Calculated properties

Calculations on zinc oxide (#186) (wurtzite phase, under uniaxial compressive stress in the [0001] direction) with r2SCAN yield a shortest interatomic distance d(Zn–O) at the highest stress for pairs that were neighbours before straining of 1.97 Å and a d<sub>max</sub>(Zn–O) at peak stress over pairs that are neighbors at zero strain of 1.99 Å.